crystal & symmetry & system & functional & remark & result \\
\hline
monoclinic Sr₂N₂Cl & C2/c & keeping the Ba₂N₂Cl lattice & DFT-HSE06 & doubtful: a missing or small moment may come from starting with too little spin, or none & density of states within about 0.2 eV of the Fermi energy 0.159 states/eV per atom \\
tetragonal HfNiAg & I4mm & - & vdW-DF-C09 & - & density of states within about 0.2 eV of the Fermi energy 0.371 states/eV per atom; average vF 5.056 10⁵ m/s \\
ZrTa3Ga2 & Fmm2 & - & WC & - & density of states within about 0.2 eV of the Fermi energy 0.503 states/eV per atom \\
tetragonal PdInSn & P4₂/mmc & - & DFT (LDA) & - & density of states within about 0.2 eV of the Fermi energy 0.342 states/eV per atom \\
MgHf3N4 & Pm-3m & - & DFT (LDA) & - & density of states within about 0.2 eV of the Fermi energy 0.151 states/eV per atom \\
hexagonal Sn₂Te & P6₃/mmc & - & DFT-HSE06 & - & density of states within about 0.2 eV of the Fermi energy 0.275 states/eV per atom \\
B2 PdCu & Pm-3m & -0.5% biaxial strain in the (111) plane & DFT-PBEsol & - & density of states within about 0.2 eV of the Fermi energy 0.984 states/eV per atom; average vF 3.121 10⁵ m/s; elastic strain energy 0.736 meV atom⁻¹; average in-plane normal stress (+ tensile, − compressive) -1.833 GPa \\
tetragonal Fe₅Ni & P4/mmm & [001] axis strained by +3%, remaining dimensions unchanged & DFT-PBEsol & not the ground state & density of states within about 0.2 eV of the Fermi energy 0.873 states/eV per atom; spin polarization near EF -4.31 %; largest atomic spin magnetic moment 2.407 Bohr magnetons; elastic strain energy 9.609 meV atom⁻¹; longitudinal stress in uniaxial tension (+) or compression (−) 9.276 GPa \\
L12 TiAl3 & Pm-3m & +3% shear strain between [110] and [001] & DFT-PBEsol & - & density of states within about 0.2 eV of the Fermi energy 0.591 states/eV per atom; average vF 5.145 10⁵ m/s; elastic strain energy 3.621 meV atom⁻¹; shearing stress 2.541 GPa \\
BaOsO3 & Pm-3m & - & DFT-PBEsol & - & density of states within about 0.2 eV of the Fermi energy 0.822 states/eV per atom \\
cubic Cu₃SbS₄ & P4̄3m & +2.4% axial strain in the [111] direction & DFT-PBEsol & - & density of states within about 0.2 eV of the Fermi energy 0.308 states/eV per atom; elastic strain energy 2.951 meV atom⁻¹; longitudinal stress in uniaxial tension (+) or compression (−) 2.104 GPa \\
tetragonal Ti₂Rh & I4/mmm & [001] axis strained by -3%, remaining dimensions unchanged & WC+SOC & - & density of states within about 0.2 eV of the Fermi energy 0.501 states/eV per atom; average vF 3.927 10⁵ m/s \\
ε-Au₃In & - & -3% axial strain in the [001] direction & TM & - & density of states within about 0.2 eV of the Fermi energy 0.321 states/eV per atom; longitudinal stress in uniaxial tension (+) or compression (−) -2.121 GPa \\
TiPd2In & Fm-3m & - & rVV10 & - & density of states within about 0.2 eV of the Fermi energy 0.887 states/eV per atom; average vF 3.040 10⁵ m/s; isotropic shear modulus μ (Hill approximation) 28.87 GPa; polycrystalline Young's modulus (Hill) 81.04 GPa; c11 151.0 GPa; c12 134.1 GPa \\
orthorhombic Ni₅Al₃ & Cmmm & (010)-plane biaxial strain: +3% & DFT-PBEsol & - & density of states within about 0.2 eV of the Fermi energy 0.463 states/eV per atom; elastic strain energy 14.15 meV atom⁻¹; average in-plane normal stress (+ tensile, − compressive) 6.087 GPa \\
LaRu & Pm-3m & - & DFT-r2SCAN & - & density of states within about 0.2 eV of the Fermi energy 0.682 states/eV per atom; ħω_p (directional average) 6.290 eV; direction-averaged ρλ 8.970 10⁻¹⁶ Ω m² \\